DFT (r2SCAN) gives a (100)-oriented surface of Pd8AuTe2 [C2/m] a work function of 4.69 eV.
DFT (r2SCAN) gives the (001) surface of Ti4Ir3 [P-1] a work function of 4.06 eV.